Formula & Symmetry & Case & Functional & Remark & Result \\
\hline
PbYGe(010) surface & Cmcm & - & r²SCAN & - & γ_surf 0.41 J/m² \\
Ag15HgMoO4(AsO4)(SO4)2Te4 & P1 & - & r²SCAN & - & average volume per atom 17.1 Å³/atom \\
ferric molybdate(100) surface & Pbcn & - & r²SCAN & - & valence band maximum below the vacuum level 7.91 eV \\
spinel LiTi2O4 & Fd-3m & (100) surface & r²SCAN & on (100), with the saddle 0.47 eV below the gas & DFT-r2SCAN reaction barrier for H2S dissociation starting from the free molecule and clean surface 0.00 eV \\
InMg11Se8S4 & P1 & no spin & HSEsol & - & D_calc 3.16 g/cm^3 \\
Lu2CaO4 & Cmcm & - & HSE06 & - & theoretical minimum direct band gap 4.97 eV; theoretical band gap with SOC 4.73 eV \\
Ca8Cd2As2S7 & R-3m & - & DD-RSH-CAM with spin-orbit coupling & - & theoretical energy by which the lowest direct gap exceeds the band gap with the DD-RSH-CAM functional 0.59 eV \\
In16MnGeAs6Se36 & P1 & - & r²SCAN+rVV10 & - & D_calc 5.41 g/cm^3; decomposition energy ΔEd (compound minus competing phases) 44 meV/atom; cohesive energy (E_coh) 3.25 eV/atom \\
Ca2As2O5 & Pnma & - & r²SCAN & - & magnetic moment per atom 0.00 μB/atom \\
Pb2Sc4HfO12 & P-1 & - & r²SCAN & - & average volume per atom 12.2 Å³/atom \\
CdBe2Ge5As2Te2 & P-4m2 & - & r²SCAN+rVV10 & - & theoretical band-gap energy 0.31 eV \\
LaSm2SbO7 & Cmcm & - & r²SCAN & 4f moments left out & magnetic moment per atom 0.00 μB/atom \\